Computed values

Within r2SCAN+D3(BJ), TlGaSeTe [R3m] is found to have a volume of 30.3 Å³ per atom.
Within r²SCAN, a neutral In-on-Ag antisite in Li2AgIn [F-43m] (32-atom cell, from the pure elements) is found to have a defect formation energy of -0.24 eV.
Within HSE06@PBE, ordered Mg0.5Zn0.5Se(11-20) surface [R3m] (d_slab = 16.6 Å) is found to have a computed band gap of 2.83 eV.
Within MACE-MPA-0 (machine-learned potential), the neutral tungsten vacancy in 2H-tungsten disulphide [P6_3/mmc] (W-rich case, periodic cell with 24 atoms) (remark: doubtful: it includes the strain energy of another functional's geometry) is found to have a defect formation energy of 4.62 eV.